Simulation summary

- the reaction Ru(acac)2* + O* → Ru(CH3C(O)CHC(CH2)O)(acac)* + OH* on Ru(10-15), acac: acetylacetonate: harmonic transition-state theory on RPBE//rev-vdW-DF2 (remark: the barrier may be too low, as DFT didn't follow the whole path) log10 of the forward rate coefficient in s⁻¹ per surface site at 200 °C, for unit coverages of the reactants -4.0, log10 of the forward rate coefficient in s⁻¹ per surface site at 300 °C, for unit coverages of the reactants -1.2, log10 of the forward rate coefficient in s⁻¹ per surface site at 400 °C, for unit coverages of the reactants 0.8, 300 °C reverse rate constant per site at unit coverages, log10(k/s⁻¹) -3.1